According to HSE06 on r2SCAN geometries, an O atom (bonded to 1 In, 1 Ga and 1 Zn; 2.85 Å from the defect) at interstitial H (charge +1; as a hydroxyl; nearest metals Zn at 2.2 Å, Ga at 2.5 Å, In at 2.6 Å, In at 2.9 Å and In at 2.9 Å) in In-Ga-Zn oxide (amorphous, 3:1:2 metal atomic ratio) (remark: such values missed their lab check; a learned potential made the glass) has a ¹⁷O quadrupolar coupling constant C_Q of 5.01 MHz.
According to DFT-r2SCAN, an O atom (bonded to 2 Ga and 1 Zn; 2.69 Å from the defect) at an O vacancy holding one H (charge -1; as H on metal; the missing O was bonded to 1 In, 2 Ga and 1 Zn; nearest metals Zn at 1.6 Å, In at 2.0 Å, Ga at 2.3 Å, In at 3.2 Å and Ga at 3.4 Å) in low-density non-crystalline InGaZnO4 (mass density 5.24 g/cm³) (remark: such values missed their lab check; a learned potential made the glass; it may ionize in a larger cell; metals trap two of the electrons, and in HSE06 such forms are almost never as stable as charge +1) has a ¹⁷O quadrupolar coupling constant C_Q of 4.65 MHz and an EFG tensor asymmetry of 0.39.